Computed values

Q: What does HSE06 hybrid DFT give for the C_i^0 defect in trigonal Hf3PtCu2Zn3 [P31m] (27 atoms per supercell)?
A: The density of states N(E) averaged over approximately E_F ± 0.4 eV is 0.487 states/eV per atom.

Q: What does GGA-PBEsol give for the Sb_Sn defect in trigonal Sc6PtSn2 [P31m] (1 out of 12)?
A: The density of states N(E) averaged over approximately E_F ± 0.4 eV is 1.244 states/eV per atom.